Calculated properties

hydroxylated monoclinic ZrO2(-111), with 4.5 bridging OH per nm², reaction HfCp2Me2 → Hf(C5H5)2Me* + Me* (HfCp2Me2 = bis(cyclopentadienyl)dimethylhafnium), 1.33 nm² cell
functional: r2SCAN+rVV10
d<sub>TS</sub>(Hf–O) of the bond formed in the reaction: 2.21 Å
d<sub>TS</sub>(C–Zr) of the bond formed in the reaction: 2.43 Å
Hf–C separation at the saddle point for the bond that breaks: 2.73 Å
lower bound for the imaginary normal-mode frequency of the first-order saddle point: 205 cm⁻¹

reaction Si2* → 2 Si* on Si-terminated MnP-type RhSi(011) (axes b < a < c)
functional: optB88-vdW//rev-vdW-DF2
remark: not checked against measurements
reaction energy for separately adsorbed reactants and products: -0.49 eV

step in which adsorbed MoO<sub>2</sub>(CH<sub>3</sub>)Br and adsorbed H react to give adsorbed MoO<sub>2</sub>Br and adsorbed CH<sub>4</sub> on Mo(321)
functional: r2SCAN+rVV10//rev-vdW-DF2
remark: the same calculation in rev-vdW-DF2 missed its lab check; only an estimate, as no saddle converged
energy barrier measured from the isolated adsorbed reactants: 1.41 eV

dissociation of adsorbed Al(N(CH<sub>3</sub>)<sub>2</sub>)2Cl into adsorbed Al(N(CH<sub>3</sub>)<sub>2</sub>)Cl and N(CH<sub>3</sub>)<sub>2</sub> on Al/Sc-terminated Al<sub>3</sub>Sc(111)
functional: rev-vdW-DF2
remark: this method puts whole depositions too far uphill
reaction energy for separately adsorbed reactants and products: 0.17 eV

(111)-oriented diamond with hydrogen termination (one H per topmost C), gain peak (mostly the bend of CH bonded to three C) in the infrared difference spectrum (after less before, reacting groups only, field normal to the surface, 20 cm-1 line width) of the step C-H* + MoO2Cl2 → C-MoO2Cl* + HCl, cell area 0.9 nm²
functional: r2SCAN+rVV10
remark: the product may have lower forms
harmonic vibrational wavenumber ν̃: 1316 cm⁻¹

clean W(110) surface, C atom (bonded to H and 2 C, and to 2 W of the surface; one of 2 alike) of intact adsorbed thiophene, surface concentration Γ = 0.88 nm⁻²
functional: RPBE ΔSCF on r2SCAN+rVV10 geometries
remark: its lab check passed, but had no case like this; at best metastable, as a reacted form is lower
C 1s core-level binding energy (CLBE, Fermi-level reference, aligned to one measured peak): 284.40 eV

gas-phase silylation reaction IrH(CO)<sub>4</sub> + Si<sub>2</sub>H<sub>6</sub> → Ir(SiH<sub>3</sub>)(CO)<sub>4</sub> + SiH<sub>4</sub>
functional: transition-state theory with Eckart tunneling on r2SCAN-D4//ωB97X-D3(BJ)
remark: not checked against measurements
log10 of the high-pressure-limit rate constant (cm³ molecule⁻¹ s⁻¹) at 100 °C: -44.2
log10 of the high-pressure-limit rate constant (cm³ molecule⁻¹ s⁻¹) at 200 °C: -37.7
log10 of the high-pressure-limit rate constant (cm³ molecule⁻¹ s⁻¹) at 300 °C: -33.5
log10 of the high-pressure-limit rate constant (cm³ molecule⁻¹ s⁻¹) at 400 °C: -30.5

low-cristobalite SiO<sub>2</sub>(101) carrying 4.9 surface-bound OCH<sub>3</sub> species per nm², butanethiol adsorbed, 1.63 nm² supercell
functional: r2SCAN+rVV10
closest S···O contact, S of the molecule to O of the surface: 3.12 Å
net Bader charge of the adsorbed molecule: 0.02 e

dissociation of adsorbed SiF<sub>3</sub>I into adsorbed SiF<sub>2</sub>I and F on the Co/Si-terminated CoSi(100) surface
functional: harmonic transition-state theory on RPBE//rev-vdW-DF2
remark: the path may rise further; only an estimate, as no saddle converged
log₁₀ of the forward rate constant k<sub>f</sub> (s⁻¹) at 200 °C: 1.3
log₁₀ of the forward rate constant k<sub>f</sub> (s⁻¹) at 300 °C: 3.2
log₁₀ of the forward rate constant k<sub>f</sub> (s⁻¹) at 400 °C: 4.6
300 °C reverse rate constant per site at unit coverages, log10(k/s⁻¹): -3.4
log10 of the reactive sticking coefficient at 300 °C: -13.1

Ni + Ni system (two neutral atoms in free space), lowest-energy state found, with respect to the isolated atoms
functional: scalar-relativistic CCSD(T)
remark: not checked against measurements
V(r = 0.25 Å): 8304.3 eV
V(r = 0.3 Å): 5371.9 eV
V(r = 0.35 Å): 3670.1 eV
V(r = 0.4 Å): 2524.7 eV
V(r = 0.45 Å): 1721.7 eV
V(r = 0.5 Å): 1199.5 eV

amorphous InGaZnO4, Ga atom (bonded to 4 O; to 5 O without the defect; 2.30 Å from the defect) at an O vacancy (charge +2; the missing O was bonded to 1 In, 1 Ga and 1 Zn; nearest metals Ga at 2.3 Å, In at 2.5 Å, Zn at 2.7 Å, Ga at 2.7 Å and Ga at 3.2 Å)
functional: HSE06 on r2SCAN geometries
remark: such values missed their lab check; a learned potential made the glass
⁷¹Ga QCC (C_Q): 16.3 MHz

one V atom on free-standing monolayer 1H-TaS2 with one S vacancy in the upper face
functional: RPBE on rev-vdW-DF2 geometries
remark: not checked against measurements
energy barrier for penetration through the sheet from above, measured from the landing site: 1.96 eV
through-sheet diffusion barrier from below, starting at the landing site: 2.03 eV

removal of one oxygen atom from an isolated WO<sub>2</sub>(NH<sub>2</sub>)<sub>2</sub> molecule to leave WO(NH<sub>2</sub>)<sub>2</sub>
functional: ωB97M-V//ωB97X-D3(BJ)
remark: not checked against measurements
bond strength (BDE, 0 K): 7.03 eV

Sr-Zr co-doped wurtzite GaN with 4.17% Sr and 4.17% Zr on the cation sites, zero stress, one Ga<sub>44</sub>Sr<sub>2</sub>Zr<sub>2</sub>N<sub>48</sub> special quasirandom structure (SQS)
functional: DFT (PBEsol)
remark: not checked against measurements
√(C<sub>33</sub>^D/ρ): 7.38 km/s

gaseous SiF2(OEt), name: ethoxodifluorosilicon
functional: ωB97X-D3(BJ)
Hirshfeld charge of the silicon atom: 0.49 e
net charge on each F atom from Hirshfeld population analysis: -0.19 e
Hirshfeld charge of the OEt ligand: -0.10 e
Hirshfeld spin density on Si: 0.75
spin population (Hirshfeld) of each fluorine atom: 0.07
Hirshfeld spin on the OEt group: 0.11

amorphous HfO<sub>2</sub> with 6.7 OH/nm², reaction MoCl5 → MoCl4* + Cl* at a full inhibitor layer of 3-hexyne (bound by hexyne + H* → C6H11*; 2.5 per nm²), cell footprint 1.19 nm², gas pressure set to 10 Pa
functional: transition-state theory on rev-vdW-DF2//r2SCAN+rVV10
remark: not checked against measurements; an unconfirmed saddle; in the adsorbed product the ligand only bridges to the surface; includes a rearrangement of the surface; one patch of a glass that a learned potential made; the adsorbed precursor is ionized, so this holds only at about one per cell; the product can fall back, so it assumes a further step that takes 1 s; with estimated vibrations
log10 of the net rate per site in s⁻¹ at 250 °C, for this reaction in the absence of competing ones: -5.5
log10 of the net rate per site in s⁻¹ at 400 °C, for this reaction in the absence of competing ones: -5.7
log10 of the net rate per site in s⁻¹ at 550 °C, for this reaction in the absence of competing ones: -7.1

4H-carborundum, defect pair of the hydrogen interstitial and carbon-site phosphorus, 4H polytype, charge +1, spin 1/2, on the hexagonal site of C, about Cs symmetry, nucleus: Si with 3 C at 1.85 to 1.86 Å and 1 P at 2.18 Å, 3.88 Å from the atom with the most spin
functional: HSE06 hybrid DFT
remark: this charge is never the stable one; the isotropic part lacks core polarization
²⁹Si principal hyperfine coupling constant (smallest in magnitude): -57.8 MHz
median-magnitude eigenvalue of A(²⁹Si): -58.3 MHz
²⁹Si HF tensor principal value A<sub>ii</sub> (largest in magnitude): -110 MHz

hexagonal SiC (4H, P6₃mc) containing 7.6×10²⁰ B atoms/cm³ in place of 1.56% of the Si atoms, periodic neutral impurity centers of 3m symmetry, hexagonal site with a first shell of 4 C, pristine r2SCAN lattice vectors, non-SOC calculation
functional: LAK on r2SCAN geometries
remark: not checked against measurements; another form is close in energy, and other methods may prefer it
impurity scattering potential for holes (rms matrix element times cell volume) at q = 0.59 Å⁻¹ and 0.14 eV from the valence band edge: 81 eV Å³

gas-phase reaction WCl5 + Si(OH)(OSiH3)3 → W(OSi(OSiH3)3)Cl4 + HCl, second reactant: a molecular model of a lone silanol; surface modeled: silica
functional: ωB97M-V//ωB97X-D3(BJ)
remark: not checked against measurements; strong spin-orbit coupling is left out
Δ‡H at 298 K (doublet PES, referenced to separated reactants): -20.1 kJ/mol

the gas-phase dissociative electron attachment e⁻ + H3PO3 → HOPHO⁻ + OH, parent molecule: phosphonic acid
functional: B2GP-PLYP-D3(BJ)//ωB97X-D3(BJ)
remark: not checked against measurements
thermodynamic threshold energy at 0 K: 3.17 eV

zinc(II) selenide (ZnSe) [F-43m, #216], shifted (110) antiphase boundary, sheared in-plane away from the ideal structure, repeat length 30 Å
functional: HSE06 on r2SCAN geometries
remark: not checked against measurements
calculated band gap of the unfaulted crystal: 2.420 eV

missing Ir atom in the fcc Ir(111) surface, unreconstructed surface
functional: r2SCAN meta-GGA
remark: this method missed its lab check on pure metals' adatoms
saddle-point energy for migration relative to the initial site: 2.27 eV
activation energy of diffusion, formation plus migration: 3.86 eV

bare NiSi(010), in the setting Pnma, whose b is the shortest axis, F atom (bonded to Si of the surface) of reacted MoF6 (split into F4Mo (on Ni and Si) and 2 × F (on Si)), coverage 0.89 per nm²
functional: r2SCAN on r2SCAN+rVV10 geometries
remark: the thin slab distorts; the surface is metastable, as it has a lower form; other products may be lower
Bader effective charge of fluorine in the ground state: -0.85 e
atoms-in-molecules (AIM) charge on F with the core vacancy present and its charge counted: -0.07 e
gain in QTAIM electron population of the adsorbate due to the core hole (exaggerates the charge transfer): 0.34

Hhfac adsorbed on Ru(0001), Hhfac: hexafluoroacetylacetone (enol)
functional: optB88-vdW//rev-vdW-DF2
remark: the same calculation in rev-vdW-DF2 missed its lab check on binding energies
free energy of adsorption with harmonic vibrational contributions at 200 °C and 10 Pa: -0.81 eV
free energy of adsorption with harmonic vibrational contributions at 300 °C and 10 Pa: -0.50 eV
free energy of adsorption with harmonic vibrational contributions at 400 °C and 10 Pa: -0.19 eV